Simulation summary

| formula | space group | case | theory | remark | result | experiment |
|---|---|---|---|---|---|---|
| Ga$_{8}$Te$_{2}$Se$_{3}$S$_{3}$ | P3m1 | - | PBE | - | calculated smallest direct gap 0.255 eV | - |
| InGaAl2P4 | Amm2 | - | PBEsol | - | density 3.495 g/cm³; mean distance to the nearest neighbour 2.382 Å; lattice constant a 3.936 Å; lattice constant b 7.885 Å; lattice constant c 11.10 Å; mean distance from the P site to its 4 nearest neighbours 2.410 Å | - |
| AlInN$_{2}$ | R3m | biaxially strained by -1% in the (0001) plane | HSE06@PBE | - | calculated smallest direct gap 1.896 eV | Al0.5In0.5N (alloy, wurtzite, P63mc): optical gap 2.56 eV (film, sputtered on sapphire, degenerate n-type 10^20-10^21 cm-3, Burstein-Moss shifted) |
| Ti$_{3}$LaB | Pm-3m | - | LDA | - | formation energy 0.09 eV/atom | - |
| NbCu | P4/mmm | - | PBE | - | lowest optical phonon at the zone centre (negative if imaginary) 172.4 cm⁻¹ | - |
| Pt$_{3}$Zn$_{3}$Sn$_{2}$ | P-6m2 | +3% equibiaxial strain in (0001), other strain components zero | PBEsol | doubtful | density of states within about 0.2 eV of the Fermi level 0.394 states/eV per atom | - |
| Zn$_{2}$SnSiO$_{6}$ | R3 | biaxially strained by +2.4% in the (0001) plane | GLLB-SC | - | calculated band gap 4.04 eV | - |
| K$_{2}$PbSnCl$_{6}$ | P4/mmm | - | MACE-MPA-0 (machine-learned potential) | without LO-TO splitting | highest zone-center phonon frequency 258 cm-1 | - |
| NiAu$_{2}$O$_{4}$ | I4$_{1}$/a | biaxially strained by -1% in the (001) plane | PBE | - | calculated band gap 0.00 eV | - |
| SnC$_{3}$O$_{8}$ | C2/m | - | LDA | - | lowest optical phonon at the zone centre (negative if imaginary) -840.3 cm⁻¹ | - |
| Pd$_{3}$PtNi$_{8}$ | C2/m | - | PBEsol | - | volume 12.0 Å³/atom | - |
| MgCdZnO3 | Imm2 | -1.5% uniaxial strain along [100] | PBE | - | energy relative to the unstrained cell 1.044 meV/atom; uniaxial stress, positive in tension -1.505 GPa | - |